| Compound | Space group | Theory | Remark | Effective mass of electrons [mₑ] |
|---|---|---|---|---|
| cubic F6 Sn1 Zn1 | Fm3̄m | LAK | - | 0.46 |
| trigonal Ba1 Ca2 O2 Sr1 Te2 | P3m1 | TASK | - | 0.51 |
| orthorhombic F4 La1 Lu3 O4 | Imm2 | r2SCAN | - | 0.94 |
| tetragonal Cr1 O4 Sr1 | I4₁/amd | LDA | - | 1.44 |
| trigonal Ca1 Cl6 Sb1 Tl1 | P312 | PBEsol | doubtful | 1.21 |
| Cs4Cu4TeSe3 | Cm | r2SCAN | - | 0.37 |
| NaLiIn2Te4 | I-4 | mBEEF | - | 0.28 |
| orthorhombic Br1 F3 Sn2 | Cmcm | PBEsol | - | 0.47 |
| Cs2Cd2OSe2 | C2/m | PBEsol | - | 0.21 |
| Be2Zn3SSe4 | R3m | r2SCAN | - | 0.20 |
| orthorhombic ordered Hf₀.₅Ti₀.₅S₂ | Pmn2₁ | GAM | - | 1.21 |
| rhombohedral Na1 O6 Sc1 Ti2 | R3 | SG4 | doubtful | 1.68 |
| monoclinic ordered In₀.₅Ga₀.₅S | Cm | LDA | - | 0.25 |
| In2Ga3AlP6 | P-4m2 | WC | doubtful | 0.12 |
| tetragonal Cd1 Mg1 P4 Si2 | I4̄ | TASK | - | 0.38 |
| trigonal As4 Ba3 Cu2 Mg2 | P3̄m1 | HSE06 | - | 0.68 |
| CdHgZn2Te4 | I-4 | HSE06 | - | 0.09 |
| monoclinic Br4 Li2 Sr1 | C2/m | MN15-L | - | 0.44 |
| monoclinic Ag2 Se3 Si1 | P2₁/c | PBEsol | - | 0.13 |
| orthorhombic In1 K1 S3 | Cmc2₁ | PBEsol | - | 0.24 |
| tetragonal As1 Ba1 Be2 P1 | I4mm | r2SCAN | - | 0.51 |
| orthorhombic Al2 S1 Te2 | Imm2 | PBEsol | - | 0.38 |
| CsRb2InBr2Cl2 | P2/m | HSE06 | - | 0.71 |
| Fr3LaF6 | I4/m | r2SCAN | - | 0.42 |